DFT results

At the MACE-MPA-0 (machine-learned potential) level, orthorhombic bismuth phosphide [Pnma] (0.5 GPa) shows an enthalpy difference with respect to the C2/m structure of 39.38 meV atom⁻¹.